Within LAK on r²SCAN geometries, an In atom (bonded to 5 O; 4.00 Å from the defect) at an O vacancy holding two H (charge 0; as two H on metals; the missing O was bonded to 2 In and 2 Zn; nearest metals Zn at 2.1 Å, In at 2.2 Å, Zn at 2.6 Å, In at 3.2 Å and Ga at 3.4 Å) in amorphous InGaZnO4 of low density (5.24 g/cm³) (remark: such values missed their lab check, which had only other elements; a learned potential made the glass; includes a lasting rearrangement of the glass) is found to have an indium-115 quadrupolar coupling C_Q of 181 MHz.